Mg3CdZn4S8 (No. 8), point defect Cu_Mg (site 2 of 3), 1 in every 6 substituted | DFT (PBEsol) (remark: doubtful: the moment doesn't fit the electron count, so bands are partly filled on this k-mesh) | net spin moment of the cell: 0.874 μB | largest spin moment on one atom: 0.310 μB
Ga2AlAs2Sb (No. 6), neutral point defect V_As (site 4 of 4), 24-site supercell | HSE06 hybrid DFT (remark: doubtful) | net spin moment of the cell: 0.000 μB | largest spin moment on one atom: 0.000 μB